First-principles data

| Crystal | System | Theory | ΔE vs. the undeformed cell [meV atom⁻¹] | Stress in shear [GPa] |
|---|---|---|---|---|
| WZ GaAs | +2.25% shear strain between [0001] and [11-20] | MS-B86bl | 1.626 | 0.949 |